Calculated properties

formula	space group	theory	result
triclinic Nb2Te4O13	P-1, #2	r²SCAN	dE_g/dP -53.7 meV/GPa; calculated dE_g/d ln V 2.32 eV; calculated direct band gap deformation potential ∂Eg,dir/∂ln V 2.17 eV; inverse volume compressibility 43.1 GPa
orthorhombic Y2PdPtGa4	Amm2, #38	r²SCAN	Ga 4s orbital occupancy per atom 1.1; centre of gravity of the occupied Ga 4s states with respect to the Fermi energy -6.78 eV; Ga 4p orbital occupancy per atom 2.2; centre of gravity of the occupied Ga 4p states with respect to the Fermi energy -3.02 eV
tetragonal Cs3Cd2Br2Cl5	I4/mmm, #139	r2SCAN+rVV10	energy separation ΔE to the next valence band 0.09 eV
orthorhombic V12MnSi3	Pmmm, #47	r²SCAN	magnetic moment at the Mn site -2.00 Bohr magnetons
orthorhombic Hf(CN2)2	Pbcn, #60	r2SCAN shifted to the HSE06 gap	direct absorption onset at α = 1 μm⁻¹ 4.11 eV; calculated absorption threshold measured from the band-gap energy 0.25 eV; direct absorption onset at α = 10 μm⁻¹ 4.20 eV; optical absorption coefficient for vertical transitions at a wavelength of 589 nm 0.00 per μm; ideal solar cell efficiency for a 0.5 μm thick absorber with direct absorption only 0.0 %
monoclinic CdAl2Se2S2	C2, #5	r²SCAN	DOS-weighted average of E − E_VBM over occupied S 3p states -2.17 eV
cubic YRhIrIn	F-43m, #216	r²SCAN	CIELAB lightness 74; a* coordinate in CIELAB color space 4; b* (CIELAB color) 2; CIELAB chroma C* 4
monoclinic CsK2AlO3	C2/m, #12	r²SCAN	average Bader volume of Cs 31.9 Å^3; average Bader volume of K 19.6 Å^3; average Bader volume of Al 3.8 Å^3; average Bader volume of O 19.0 Å^3
BiZrCl2	P-1	r2SCAN with spin–orbit coupling	energy separation of the spin-split valence bands 0.00 meV; coefficient α of the SOC-induced valence-band spin splitting 0.00 eV Å; spin splitting of the conduction band 0.00 meV; spin-splitting coefficient αCB 0.00 eV Å
trigonal Ce2CmO6	P-3m1, #164	r²SCAN	CIELAB lightness 59; a* coordinate in CIELAB color space 3; b* (CIELAB color) -4; CIELAB chroma C* 5
monoclinic C4H14ClErO9	C2/c, #15	r2SCAN+rVV10	me* (DOS) 10 mₑ; Nc at 300 K 8.2e+20 cm^-3; energy difference between the first and second conduction bands 0.00 eV; hole mass 2.8 mₑ; density-of-states mass md* for holes 2.7 mₑ; effective valence band density of states (300 K) 1.1e+20 cm^-3
PdAu2Bi	Pmmn	r²SCAN	ρλ figure of merit along the worst transport axis 22.2 ×10⁻¹⁶ Ω m²
hexagonal ZrOsGe	P-62m, #189	r²SCAN	reflectance trough wavelength 690 nm; reflectivity at the dip 43 %
rhombohedral K4HgBi2	R-3m, #166	HSE06	calculated energy gap 0.96 eV
Te6O11Br2	Cmcm	r2SCAN+rVV10	me* (DOS) 1.4 mₑ; Nc at 300 K 4.4e+19 cm^-3; energy difference between the first and second conduction bands 0.09 eV; hole mass 1.6 mₑ; density-of-states mass md* for holes 1.8 mₑ; effective valence band density of states (300 K) 6.3e+19 cm^-3
monoclinic Ba5Pd3	C2/m, #12	r²SCAN	g(EF) 0.62 per eV per atom
Am2O2Cl	P-3m1	r²SCAN	mean atomic volume 19.5 Å³/atom
tetragonal CaCoRhB2	I-4m2, #119	r²SCAN	absorption cross section per particle volume (C_abs/V) for a small sphere immersed in water, 400 to 700 nm 18 μm²/μm³; absorption cross section per particle volume (C_abs/V) for a small sphere immersed in water, 700 to 1350 nm 9.1 μm²/μm³
triclinic AgPdCl2F4	P-1, #2	r²SCAN	bulk modulus divided by modulus of rigidity 2.90; longitudinal sound velocity 3.35 km/s; vt 1.63 km/s; average acoustic velocity 1.83 km/s; ΘD 216 K; minimum phonon thermal conductivity 0.58 W/(m·K)
CrO3	Amm2	r2SCAN+rVV10	Cr 3d orbital occupancy per atom 3.9; DOS-weighted average of E − E_VBM over occupied Cr 3d states -3.97 eV; O 2p orbital occupancy per atom 4.5; DOS-weighted average of E − E_VBM over occupied O 2p states -2.58 eV
monoclinic La8IrSn2	C2/m, #12	r²SCAN	DOS at the Fermi level (SOC included) 1.04 per eV per atom
tetragonal MoFePt6	P4/mmm, #123	r²SCAN	mean atomic volume 15.0 Å³/atom
trigonal RbNiPuBr6	P-31c, #163	r2SCAN+U	calculated energy gap 1.91 eV
trigonal Ag6Cu3F14	P3, #143	r²SCAN	total magnetic moment per atom 0.22 μB per atom